DFT results

Crystal, System, Method, Closest approach of the molecule's Hf to any inhibitor H atom [Å], z-position of the precursor Hf relative to the top heavy atom of the undisturbed layer [Å], Bader net charge of the adsorbate [e]
clean Ru(0001), "tetrakis(dimethylamido)hafnium adsorbed on a full inhibitor layer of ethanol (bound by EtOH → C2H5O* + ½ H2; 5.7 per nm²), 1.57 nm² cell", r2SCAN+rVV10, 3.23, 3.3, 0.01